DFT results

GGA-PBE predicts that Se4 Ti3 in P6_3/m, #176 has a volume of 21.7 Å³/atom.